First-principles data

LiZnGe in P-6m2, r2SCAN structure | PBEsol + Boltzmann transport with a constant mean free path (remark: the same calculation in r2SCAN missed its lab check; so anisotropic that a polycrystal's value can lie far from the mean) | 295 K ordinary Hall coeff. (low field, B along a, − for electrons, + for holes) 10.3 ×10⁻¹⁰ m³/C | 295 K low-field ordinary Hall coefficient (B along c, electrons negative, holes positive) 4.56 ×10⁻¹⁰ m³/C | directionally averaged low-field Hall coefficient R0 at T = 295 K 8.40 ×10⁻¹⁰ m³/C
interstitial H in non-crystalline Ga2O3 | HSE06 + transition-state theory with r2SCAN prefactors (remark: a learned potential made the glass; the activation energy is too high, to judge by measurements) | σEa of the defect diffusion coefficient over samples, charge +1, 100 to 400 °C 0.16 eV
gas-phase dissociative electron attachment e⁻ + AlH(iBu) → AlH + iBu⁻ | CCSD(T)//ωB97X-D3(BJ) (remark: not checked against measurements) | thermodynamic threshold energy at 0 K 1.66 eV
interstitial Cl in amorphous In-Ga-Zn oxide (In:Ga:Zn = 10:1:1), mean over sites, Fermi level at the conduction band minimum, against ½Cl2 | HSE06 (relaxed in HSE06) (remark: a learned potential made the glass; not checked against measurements) | E_form, charge state -1 -0.53 eV
formation of [Mn(C6H4N3)(H2O)5]⁺ from [Mn(H2O)6]²⁺ and C6H4N3⁻ with release of H2O in aqueous solution, ligand, in any protonation state: benzotriazole | ωB97M-V/SMD//B3LYP-D4 with 12 explicit outer waters (remark: this method missed its lab check; the method's mean absolute error on like measurements is 1.8 log units) | decadic logarithm of the complexation constant at 25 °C 1.6 | standard reaction Gibbs energy at 25 °C -9.1 kJ/mol
protonolysis reaction NbF5 + CH3CH(CH3)OH → Nb(CH3CH(CH3)O)F4 + HF in the gas phase | PBE0-D3(BJ)//ωB97X-D3(BJ) (remark: the same calculation in ωB97M-V missed its lab check on transition metals' reaction enthalpies) | ΔrH(298 K) -5.3 kJ/mol
ZrHfO4 in No. 7, Fe_Hf center, polar orthorhombic phase, Hf and Zr in alternate (001) planes, charge -1, spin 5/2, about C1 symmetry, nucleus: O with 1 Hf at 2.02 Å, 1 Fe at 2.07 Å and 1 Zr at 2.12 Å, 2.07 Å from the atom with the most spin | PBEsol on HSE06 geometries | isotropic ¹⁷O hyperfine constant A_iso -10.7 MHz | ¹⁷O dipolar hyperfine coupling T (A∥ = a_iso + 2T) -2.62 MHz | ¹⁷O quadrupolar coupling constant CQ 1.67 MHz | Voronoi spin population of the atom 0.123 electrons
gaseous MoCl, name: molybdenum monochloride | binary-encounter-Bethe (BEB) theory on Hartree-Fock orbitals with an ωB97M-V threshold (remark: not checked against measurements; Hartree-Fock's electronic state may differ from DFT's) | total EI cross section (70 eV) 9.18 Å² | total EI cross section (100 eV) 8.73 Å² | total EI cross section (200 eV) 6.76 Å² | total EI cross section (500 eV) 3.91 Å² | total EI cross section (1000 eV) 2.35 Å²
amorphous In-Ga-Zn-O (In:Ga:Zn = 2:1:1), O atom (bonded to 2 In and 1 Ga; 3.90 Å from the defect) at interstitial H (charge -1; as a hydroxyl; nearest metals Ga at 2.4 Å, In at 2.7 Å, In at 2.7 Å, In at 2.8 Å and In at 2.8 Å) | HSE06 on r2SCAN geometries (remark: such values missed their lab check; a learned potential made the glass; metals trap two of the electrons, and in HSE06 such forms are almost never as stable as charge +1) | ¹⁷O NMR quadrupolar coupling parameter C_Q 4.63 MHz
the reaction CoCl2* → CoCl* + Cl* on Co/Si-terminated CoSi(100) | harmonic transition-state theory on optB88-vdW//rev-vdW-DF2 (remark: the same calculation in rev-vdW-DF2 missed its lab check on barriers) | log₁₀ of the forward rate constant kf (s⁻¹) at 200 °C 6.2 | log₁₀ of the forward rate constant kf (s⁻¹) at 300 °C 7.4 | log₁₀ of the forward rate constant kf (s⁻¹) at 400 °C 8.2 | log10 of the reverse rate coefficient in s⁻¹ per surface site at 300 °C, for unit coverages of the reacting species 10.9 | log10 of the reactive sticking probability at 300 °C 0.0
amorphous In-Ga-Zn-O (In:Ga:Zn = 5:1:6), Zn atom (bonded to 4 O; 2.63 Å from the defect) at interstitial H (charge +1; as a hydroxyl; nearest metals Zn at 2.5 Å, Zn at 2.6 Å, In at 2.7 Å, In at 3.0 Å and Zn at 3.3 Å) | LAK on r2SCAN geometries (remark: such values missed their lab check; a learned potential made the glass) | zinc-67 quadrupolar coupling C_Q -20.1 MHz
AlN(0001) covered by 3/4 ML OH + 1/4 ML H2O at Al atop sites, band of the O-H stretch of weakly hydrogen-bonded OH bonded to Al (the higher in wavenumber of 2 such; one mode per cell), A_cell = 1.0 nm² | r2SCAN+rVV10 (remark: the slab has an unscreened polarization field; noisy force constants) | harmonic vibrational frequency 3810 cm⁻¹ | harmonic frequency with H replaced by D 2772 cm⁻¹
amorphous Ga-Zn-O with Ga:Zn = 5:1, O atom (bonded to 2 Ga and 1 Zn; 3.78 Å from the defect) at interstitial H (charge -1; as a hydroxyl; nearest metals Zn at 2.4 Å, Ga at 2.4 Å, Ga at 2.9 Å, Ga at 3.1 Å and Ga at 3.6 Å) | r2SCAN (remark: such values missed their lab check; a learned potential made the glass; metals trap two of the electrons, and in HSE06 such forms are almost never as stable as charge +1; includes a lasting rearrangement of the glass; the sign means little, as η is near 1) | ¹⁷O NMR quadrupolar coupling parameter C_Q 5.03 MHz | electric-field-gradient (EFG) asymmetry η 0.98
short-circuited Rh(111)/Pca2_1-ZrO2(001)/Rh(111) heterostructure, 8 cation layers thick, fcc Rh strained to match the film, abrupt interfaces, single domain, polarization referenced to cubic fluorite | LDA on r2SCAN+rVV10 geometries (remark: not checked against measurements) | electric field in the film perpendicular to the interfaces (positive in the polarisation direction) 1.9 MV/cm
asymmetric 50.1° grain boundary (2 -3 0)/(-2 8 -7) (Σ39) in fcc Al | PBEsol + Landauer transport (remark: the same calculation in r2SCAN missed its lab check; a lower structure may exist) | RA product 0.369 fΩ m² | average reflection probability R for electrons incident from the (2 -3 0) grain 35.2 % | average reflection probability R for electrons incident from the (-2 8 -7) grain 34.8 % | Landauer conductance divided by cross-sectional area 0.9493 ×10¹⁵ S/m²
layered hexagonal AlN alloyed with Zn and V (4.17% and 2.08% of the cation sublattice, respectively), flat layers imposed, no applied stress, one SQS realization with cell contents Al45Zn2VN48 | HSE06 on r2SCAN+rVV10 geometries (remark: this method missed its lab check) | theoretical band gap Eg (counting any defect levels) 1.67 eV